First-principles data

crystal  space group  method  shear modulus (HSE06) [GPa]  E (HSE06) [GPa]
Ti3V2MoB12  P6/mmm  HSE06 hybrid DFT  266  614